Crystal & System & Method & Remark & Isotropic hyperfine parameter a for ¹¹B [MHz] & Axial part b of the boron-11 hyperfine tensor (where A∥ = a + 2b) [MHz] \\
\hline
cubic BN & substitutional C impurity at the N site next to a N-site vacancy, charge -1, spin 1/2, about Cs symmetry, nucleus: B with 2 N at 1.53 to 1.54 Å and 1 C at 1.56 Å, 2.53 Å from the atom with the most spin & r2SCAN on HSE06 geometries & in a test radical the isotropic part was over 25% off the all-electron value & 83.8 & 8.06 \\